Simulation summary

According to HSE06 on r²SCAN geometries, an O atom (bonded to 2 Ga and 1 Zn; 3.70 Å from the defect) at interstitial H (charge +1; as a hydroxyl; nearest metals In at 2.6 Å, Zn at 2.7 Å, In at 2.8 Å, Zn at 2.9 Å and In at 3.0 Å) in a-In–Ga–Zn–O with cation ratio In:Ga:Zn = 1:2:1 (remark: such values missed their lab check; a learned potential made the glass) has a quadrupole coupling C_Q of ¹⁷O of 5.04 MHz.